First-principles data

[hybrid DFT (HSE06)] interstitial hydrogen in amorphous InGaZnO4 quenched at 270 K/ps, 168-atom supercell, sample 5, E_F at the CBM, referenced to ½H2 (remark: a learned potential made the glass; not checked against measurements; includes a lasting rearrangement of the glass): formation energy at the most stable site (charge -1, as a hydroxyl beside two trapped electrons) = -1.07 eV